Computed values

In2GeMoS8 [I-4m2] by DFT-PBEsol -> formation enthalpy -0.2 eV atom⁻¹
GaAl2 [No. 12], (001) surface, 9.4 Å thick layer by DFT-PBE -> N(E) within ~0.2 eV of E_F 0.443 states/eV per atom
Hf4Al2CN [No. 164], (11-20) surface, 8.0 Å thick layer by PET-OMat-S (machine-learned potential) -> surface energy 2.0 J/m^2
TaVC [No. 156], neutral vanadium on the Ta site, supercell of 27 atoms by DFT-r2SCAN -> N(E) within ~0.4 eV of E_F 0.437 states/eV per atom
AlCu [No. 166], neutral Al on the Cu site, supercell of 32 atoms by DFT-PBE -> N(E) within ~0.4 eV of E_F 0.320 states/eV per atom
Co3Si [No. 194], (0001) surface, 5.9 Å thick layer by PET-MAD-S 1.6 (machine-learned potential) -> surface energy 2.4 J/m^2
TaMoC2 [No. 187], (11-20) surface, 8.8 Å thick layer by DFT (LDA) -> surface energy 3.5 J/m^2
Y2GeI2 [R-3m] by PBE+D3(BJ) (remark: doubtful: the gap is so narrow that the bands may be crossed or inverted) -> calculated electronic band gap 0.1 eV
Zr2CN [No. 123], neutral N on the C site, supercell of 32 atoms by DFT-PBEsol -> N(E) within ~0.4 eV of E_F 0.260 states/eV per atom
TaNbAsP [No. 44], (010) surface, 6.8 Å thick layer by DFT-r2SCAN (remark: doubtful: it includes the strain energy of another functional's geometry) -> surface energy 2.5 J/m^2
GaAlAsSb [No. 25], neutral Ga on the Al site, 32-atom cell, μ_i = μ_i(pure element) by DFT-PBE -> formation energy E_f 0.1 eV
As2Te3 [No. 12], nanosheet, 2-layer by PBE0@PBE -> ionisation energy 5.2 eV